Simulation summary

1. rhombohedral Ba4O6Pt (space group R-3c, no. 167), Nb at the Pt position (NbPt), 1 out of 4: optB88-vdW (remark: doubtful: it includes the strain energy of another functional's geometry) substitution energy -6.06 eV
2. B4C (space group Cm), As substituting for C (site 1 of 3), 1 in 12: r2SCAN substitution energy 4.25 eV